{"compound": "FeCo", "space_group": "Pm3̄m, #221", "experiment": "saturation moment per atom 2.35 μB (CuZn type, 0 K, ordered state)", "method": "PBEsol", "net spin moment [μB/atom]": 2.21}
{"compound": "MnFePdNi(110)", "space_group": "P4mm, #99", "system": "7.6 Å film", "method": "optB88-vdW", "net spin moment [μB/atom]": 1.91}
{"compound": "Cr2Si2Te5S", "system": "sheet", "method": "HSE06", "net spin moment [μB/atom]": 0.60}
{"compound": "Fe₂PtNi(110)", "space_group": "Pmmm, #47", "system": "8.5 Å film", "method": "LDA", "net spin moment [μB/atom]": 1.65}
{"compound": "RuPtAuCu(110)", "space_group": "Pmm2, #25", "system": "9.0 Å film", "method": "PBE", "net spin moment [μB/atom]": 0.09}
{"compound": "Bi2MnFeO6", "space_group": "R3", "method": "PBEsol", "net spin moment [μB/atom]": 0.70}
{"compound": "OsFe3B4", "space_group": "Pm", "method": "PBEsol", "net spin moment [μB/atom]": 0.55}
{"compound": "Cu₂AlInF₈", "space_group": "Immm, #71", "method": "r2SCAN", "net spin moment [μB/atom]": 0.01}
{"compound": "O3-type NaCrS₂(112̄0)", "system": "3.5 Å film", "method": "HSEsol", "net spin moment [μB/atom]": 0.75}
{"compound": "MoNiSi", "space_group": "F-43m", "system": "(110) surface, 9.9 Å film", "method": "PBE", "net spin moment [μB/atom]": 0.31}
{"compound": "WTi₂VO₈", "space_group": "C222, #21", "method": "TPSS", "net spin moment [μB/atom]": 0.21}
{"compound": "TiFe3Co2", "space_group": "Cmmm", "method": "AM05", "remark": "doubtful", "net spin moment [μB/atom]": 1.55}